* H2O2-mediated oxidation of the Ge–Ge bond of Ge(GeH3)(SiH3)(OH)-GeH3 (a molecular model of SiGe) in water, 3 extra explicit H2O, [etchant] = 1 M, one-step oxidation, not the lowest path found: ωB97M-V/SMD//B3LYP-D4 (remark: this method missed its lab check; probably too high, as this functional overestimates saddles with a long O-O bond; ωB97M-V's barriers for Ge and SiGe are far above those from measured etch rates) Gibbs free energy of activation ΔG‡ at 25 °C for the greatest climb from the reactants or any previously reached minimum 161.9 kJ/mol
* AlIn3As4 (P-43m), N interstitial, chemically ordered alloy: HSE06 (remark: a lower state may be missing; this method missed its lab check) highest stable charge state 1 e
* CsCl-type NiAl(110) roughened by 0.25 monolayer of its own atoms on random lattice sites, mean of 2 samples, 93 Å² surface cell: r²SCAN (remark: not checked against measurements) k∥-conserving fraction of electron reflection 0.46, fraction of electrons reflected into a different band 0.13
* aqueous oxidation of the Si-Si bond of SiH2-SiH2 in the ring SiH2(SiH2)3 (a cluster model of amorphous silicon) by HO2⁻, 3 extra explicit H2O, [etchant] = 1 M, multistep oxidation pathway: r2SCAN-D4/SMD//B3LYP-D4 (remark: this method missed its lab check) Gibbs free energy of the product complex relative to the separated reactants at 25 °C -533.7 kJ/mol
* H-covered Si(110) surface, apart from the reacting sites, reaction SiH2Cl2(g) → SiHCl2* + H* (dissociative adsorption) at two bonded surface atoms (bare Si and bare Si), 1.25 nm² surface cell: transition-state theory on HSE06-D3(BJ)//r2SCAN+rVV10 (remark: r2SCAN+rVV10 missed its lab check on barriers) log₁₀ of the first-order rate constant for reaction from the adsorbed state, in s⁻¹, at 800 °C 10.2, log₁₀ of the first-order rate constant for reaction from the adsorbed state, in s⁻¹, at 1000 °C 10.4
* an adlayer of atomic Zn on W(110), 1.14 nm² cell: r2SCAN+rVV10//rev-vdW-DF2 (remark: not checked against measurements; lies above a mixture of thinner and denser layers in rev-vdW-DF2) integral adsorption energy per adsorbate at 2.6 nm⁻² (negative if bound) -2.14 eV, integral adsorption energy per adsorbate at 5.3 nm⁻² (negative if bound) -2.27 eV, integral adsorption energy per adsorbate at 7.9 nm⁻² (negative if bound) -2.34 eV, integral adsorption energy per adsorbate at 10.5 nm⁻² (negative if bound) -2.42 eV, integral adsorption energy per adsorbate at 16.7 nm⁻² (negative if bound) -2.29 eV
* cyclo[CCHCHCHCH]* → CHCHCHCHC* on Mo(321): RPBE//rev-vdW-DF2 (remark: the barrier may be far too high, as the path may not begin at the reactant's lowest pose) intrinsic activation energy of the surface step, from the adsorbed reactant 1.59 eV
* gaseous GaMe3(NH3), name: amminetrimethylgallium: B2GP-PLYP-D3(BJ)//ωB97X-D3(BJ) (remark: not checked against measurements; the ion is at best metastable; a dipole-bound anion wouldn't show in this basis) adiabatic electron affinity (anion is a weakly bound complex of fragments) -0.70 eV
* TaN (P-6m2), free-standing 1.07 nm diameter [0001] nanowire, 24 atoms per repeat, as Ta12N12, 300 K, current along the wire: PBEsol + non-self-consistent spin-orbit coupling on rescaled r2SCAN geometries (remark: not checked against measurements; functionals differ widely on its moments) Sharvin conductance at a Fermi-level offset of -0.2 eV 6.83 G₀, Sharvin conductance at a Fermi-level offset of -0.1 eV 9.75 G₀, Sharvin conductance at a Fermi-level offset of +0.1 eV 7.46 G₀, Sharvin conductance at a Fermi-level offset of +0.2 eV 8.78 G₀
* amorphous In-Ga-Zn oxide (In:Ga:Zn = 1:3:6), O atom (neighbours Ga at 1.85 Å (which has 4 O), Zn at 2.01 Å (4 O), Zn at 2.04 Å (3 O), Zn at 2.29 Å (4 O); 3.11 Å from the defect) at an O vacancy (charge 0; the missing O was bonded to 1 In and 2 Zn; nearest metals Zn at 1.6 Å, Zn at 1.7 Å, In at 1.9 Å, Zn at 3.0 Å and Zn at 3.0 Å): HSE06 ΔSCF on r2SCAN geometries (remark: not checked against measurements; a learned potential made the glass) O 1s core-level binding energy shift relative to the O average in the defect-free film -0.22 eV
* the gas-phase reaction HfCpCl3 + cyclo[NHSiH2NHSiH2] → Hf(cyclo[NSiH2NHSiH2])CpCl2 + HCl, second reactant: a molecular model of a silazane ring of two Si; surface modeled: silicon nitride: PBE0-D3(BJ)//ωB97X-D3(BJ) (remark: not checked against measurements; the saddle lies below the separated products; a structure keeps a stray imaginary mode; a lower saddle may exist) enthalpy of the singlet transition state relative to the separated reactants at 298 K 39.7 kJ/mol
* CH2NH* on Co/Si-terminated CoSi(100): rev-vdW-DF2 zero-point energy change on adsorption (ΔZPE) 0.1 eV, net charge of the adsorbed species by Bader analysis -0.61 e, adsorption-induced work function change at a coverage of one adsorbate per 1.17 nm² -0.43 eV, maximum harmonic vibrational wavenumber of the adsorbate 3348 1/cm